{"compound": "Zr2V3Al", "space_group": "R-3m, #166", "method": "vdW-DF-cx", "electronic DOS in a window of about ±0.4 eV centered on the Fermi energy [states/eV per atom]": 1.508, "G_Hill [GPa]": 44.04, "E_VRH [GPa]": 119.7, "single-crystal elastic constant C11 [GPa]": 190.0, "single-crystal elastic constant C12 [GPa]": 128.3, "single-crystal elastic constant C13 [GPa]": 98.67}
{"compound": "LaPd2GaGe", "space_group": "P4/nmm, #129", "method": "optB88-vdW", "electronic DOS in a window of about ±0.4 eV centered on the Fermi energy [states/eV per atom]": 0.663}
{"compound": "9R-BaRuO3", "space_group": "R-3m", "system": "Al substituting for Ru (site 1 of 2), 1 in 6", "method": "r2SCAN meta-GGA", "electronic DOS in a window of about ±0.4 eV centered on the Fermi energy [states/eV per atom]": 0.567}
{"compound": "MnCu3Te4", "space_group": "P-43m, #215", "method": "DFT (PBEsol)", "electronic DOS in a window of about ±0.4 eV centered on the Fermi energy [states/eV per atom]": 0.580, "spin polarization P close to the Fermi level [%]": 24.32, "maximum spin magnetic moment on a single atom [μ_B]": 2.982}
{"compound": "TiWCoPt", "space_group": "Pmmm, #47", "method": "HSE12s", "electronic DOS in a window of about ±0.4 eV centered on the Fermi energy [states/eV per atom]": 0.584}
{"compound": "Zr5TiN6", "space_group": "C2/m, #12", "system": "neutral vacant Zr site (VZr) (site 2 of 3), 36-atom cell", "method": "r²SCAN+SOC", "electronic DOS in a window of about ±0.4 eV centered on the Fermi energy [states/eV per atom]": 0.322}
{"compound": "Ca6GaAu7", "space_group": "P1, #1", "system": "middle pair", "method": "DFT (PBEsol)", "electronic DOS in a window of about ±0.4 eV centered on the Fermi energy [states/eV per atom]": 0.479}
{"compound": "Hf3Si2", "space_group": "P4/mbm", "method": "HSEsol", "electronic DOS in a window of about ±0.4 eV centered on the Fermi energy [states/eV per atom]": 0.516}
{"compound": "CaLaCo4", "space_group": "F-43m, #216", "method": "r²SCAN-L", "electronic DOS in a window of about ±0.4 eV centered on the Fermi energy [states/eV per atom]": 1.165, "spin polarization P close to the Fermi level [%]": -58.65, "maximum spin magnetic moment on a single atom [μ_B]": 1.305}
{"compound": "Ca2BiSb", "space_group": "R3m, #160", "method": "r²SCAN+SOC", "electronic DOS in a window of about ±0.4 eV centered on the Fermi energy [states/eV per atom]": 0.225}
{"compound": "Si4C3Ge", "space_group": "Pmn21, #31", "system": "neutral vacant Si site (VSi) (next to 3 C), 32-atom cell", "method": "r²SCAN+SOC", "electronic DOS in a window of about ±0.4 eV centered on the Fermi energy [states/eV per atom]": 0.108}
{"compound": "La3Co2In4", "space_group": "P3, #143", "system": "neutral vacant La site (VLa), 27-atom cell", "method": "DFT (PBEsol)", "electronic DOS in a window of about ±0.4 eV centered on the Fermi energy [states/eV per atom]": 0.882, "spin polarization P close to the Fermi level [%]": -3.81, "total spin moment ms of the cell [μ_B]": 0.525, "maximum spin magnetic moment on a single atom [μ_B]": 0.548}
{"compound": "Co2AlSiGe2", "space_group": "P-4m2, #115", "method": "LAK", "electronic DOS in a window of about ±0.4 eV centered on the Fermi energy [states/eV per atom]": 0.531}
{"compound": "Zr8C3N4O", "space_group": "R-3m, #166", "system": "Si atom occupying a C lattice site (SiC), 1 in 6", "method": "r2SCAN meta-GGA", "electronic DOS in a window of about ±0.4 eV centered on the Fermi energy [states/eV per atom]": 0.276}
{"compound": "Cr23C6", "space_group": "Fm-3m, #225", "method": "DFT-LDA", "electronic DOS in a window of about ±0.4 eV centered on the Fermi energy [states/eV per atom]": 0.871}
{"compound": "Ge2Si3C3", "space_group": "Pm, #6", "system": "B atom occupying a Ge lattice site (BGe) (site 2 of 2), 1 in 8", "method": "r²SCAN+SOC", "electronic DOS in a window of about ±0.4 eV centered on the Fermi energy [states/eV per atom]": 0.090}